the reaction Ti(CH3)Cl3(g) + 2 SiH3N(CH3)2(g) → TiSi2(s) + 2 CH3NCH2(g) + 2 H2(g) + CH4(g) + 3 HCl(g) was studied in CCSD(T) with measured sublimation enthalpies and rev-vdW-DF2's formation energy of the solid, where its enthalpy change of the reaction at 298 K equals 3.06 eV.

The reaction O-SiH(NMe2)(OH)* + H2O → O-SiH(OH)2* + HNMe2 (co-reactant's ligand exchange; following O-H* + SiH(NMe2)3 → O-SiH(NMe2)2* + HNMe2 and then O-SiH(NMe2)2* + H2O → O-SiH(NMe2)(OH)* + HNMe2; the grafted Si is bonded to one O of the surface) on low-cristobalite SiO2(101) carrying 4.9 single (Q³) SiOH groups per 100 Å² (simulation cell of area 1.63 nm²) was studied in HSE06-D3(BJ)//r²SCAN+rVV10 (remark: r2SCAN+rVV10 missed its lab check on barriers; a higher saddle may lie on the way), where its barrier height ΔE‡ referenced to the adsorbed reactant state equals 0.91 eV and its ΔE_TS (vs. separated reactants) equals 0.04 eV.

Within rev-vdW-DF2, SiH2CH3 adsorbed on the Si-terminated (10-12) face of NbSi2 after preadsorption of 7.8 CH3O species per nm² (A = 1.53 nm²) (remark: this method missed its lab check on clean surfaces; the surface itself rearranges; an adsorbed state may be short-lived) is found to have a formation energy relative to CH4(g), SiH4(g) and H2(g) of 0.56 eV and a shift in adsorption energy vs. the clean surface (positive if weaker) of 1.41 eV.

3-atom Bi nucleus on an Ag(111) substrate (most favorable adsorption geometry found, cluster unreacted with the surface) was studied in RPBE (remark: the same calculation in r2SCAN+rVV10 missed its lab check), where its −E_form per atom of the adsorbed cluster, relative to isolated adatoms (positive = stable) equals 0.43 eV, its detachment energy of one atom to an isolated adatom equals 0.87 eV and its binding energy per atom relative to free atoms (positive = bound) equals 2.30 eV.

Within r2SCAN, O on P's site next to O on P's site in zinc-blende InP (F-43m) (charge +2, C2v symmetry, local vibrational mode: the 5th highest of 6, shared by the defect's O and O, in a phonon gap) (remark: its lab check passed, but had no case like this; the structure may be metastable in r2SCAN) is found to have a harmonic vibrational frequency of 238 cm⁻¹ and an ω_harm (¹⁸O substituted for ¹⁶O at both defect O atoms) of 227 cm⁻¹.

As on N's site next to Mn on Ga's site in wurtzite GaN (P63mc) (charge +1, spin 3/2, about Cs symmetry, nucleus: Ga with 4 N at 1.93 to 1.95 Å, 3.29 Å from the atom with the most spin, mean of 2 alike) was studied in r²SCAN on HSE06 geometries (remark: the sign means little, as η is near 1), where its C_Q(⁶⁹Ga) equals 6.15 MHz.

Within r²SCAN+rVV10 on rev-vdW-DF2 geometries, an ordered monolayer of the phosphonic acid C11H25O4P (R-PO(OH)2 → RPO3H* + ½ H2, R = 11-hydroxyundecyl) on clean RuAl(110) surface (remark: this kind of calculation missed its lab check; r2SCAN+rVV10's magnetism here may be an artefact) is found to have a surface coverage giving the lowest energy per molecule, out of 3.19 and 3.99 of 3.19 molecules/nm².

Mg on Al's site next to Zn on Al's site in alpha-Al2O3 (R-3c) (charge +1, spin 3/2, about C1 symmetry) was studied in HSE06, where its total net spin on aluminum atoms equals -0.05 electrons, its total net spin on magnesium atoms equals 0.01 electrons, its total net spin on oxygen atoms equals 2.90 electrons and its total net spin on zinc atoms equals 0.15 electrons.